First-principles data

Within HSE06@PBE, ordered In₀.₂₅Ga₀.₇₅S [P3m1] (ε_[11̄00] = -3%, uniaxial) is found to have a theoretical electronic band gap of 2.05 eV. Ga4TeSe3 [P3m1] (-2.25% uniaxial strain along [1-100]) was studied in DFT (LDA), where its theoretical electronic band gap equals 0.28 eV. Ni6GaAl [P4/mmm] (-1.5% biaxial strain in the (001) plane) was studied in DFT-PBEsol, where its theoretical electronic band gap equals 0.00 eV. Li₂NiMn₃O₈ [R3̄m] (biaxially strained by +1% in the (0001) plane) was studied in hybrid DFT (HSE06) (remark: not the ground state), where its theoretical electronic band gap equals 2.15 eV. Al2PAs [R-3m] was studied in revPBE, where its theoretical electronic band gap equals 0.00 eV. Ru₂NF₂Cl [Pmmm] was studied in HSEsol, where its theoretical electronic band gap equals 0.00 eV. 2H-SiC (ε_[0001] = -1%, uniaxial) was studied in WC, where its theoretical electronic band gap equals 2.25 eV. Experiment gives unstrained SiC (2H, P63mc) a band gap of 3.2 eV. Li₂TaNbO₆ [R3̄] (P = 12 GPa) was studied in AM05, where its theoretical electronic band gap equals 2.95 eV. Within DFT (LDA), Cd4Te3Se [P-43m] (+3% biaxial strain in the (111) plane) is found to have a theoretical electronic band gap of 0.28 eV. Co4Hf4Si7 [I4/mmm] (-3% biaxial strain in the (001) plane) was studied in DFT-PBE, where its theoretical electronic band gap equals 0.00 eV. Fe₂Co₅Pd₃ [P3m1] was studied in WC, where its theoretical electronic band gap equals 0.00 eV. Within HSE06@PBE, In2GeSiO7 [Pm] is found to have a theoretical electronic band gap of 3.32 eV. A 2D sheet of Fe₂AsCl (uniaxial strain of -0.8% parallel to the shortest primitive vector) was studied in DFT-PBE, where its theoretical electronic band gap equals 0.00 eV. Within mBJ, ordered Ga₀.₅Al₀.₅As [P3m1] is found to have a theoretical electronic band gap of 1.57 eV. Cd₂Co₃Ni₃C₂ [P4̄m2] was studied in DFT (r2SCAN), where its theoretical electronic band gap equals 0.00 eV. Within HSE06@PBE, c-Na₃SbS₄ is found to have a theoretical electronic band gap of 3.06 eV. Ga₂PN [P4̄m2] (P222 ordered phase) was studied in SCAN, where its theoretical electronic band gap equals 0.00 eV. HfCl₃ [P6₃/mcm] (P = 1 GPa) was studied in r2SCAN+D3(BJ), where its theoretical electronic band gap equals 0.00 eV. zinc-blende CdTe [F-43m] (-0.5% uniaxial strain along [111]) was studied in revPBE, where its theoretical electronic band gap equals 0.85 eV. In the lab, unstrained CdTe (F-43m) shows a band gap of 1.45 eV (bulk). β-Ge₃N₄ was studied in RPBE, where its theoretical electronic band gap equals 1.95 eV. YSc₃InN₅ [R3m] was studied in HSEsol, where its theoretical electronic band gap equals 1.45 eV. Within HSE06@PBE, Pb₂HfZrO₆ [P4/mmm] (P = 8 GPa) is found to have a theoretical electronic band gap of 3.51 eV. Within DFT-PBEsol, AuBeSb [P6₃mc] is found to have a theoretical electronic band gap of 0.00 eV. Within GW (G0W0@PBE), Li₂VBiO₆ [R3] is found to have a theoretical electronic band gap of 2.28 eV.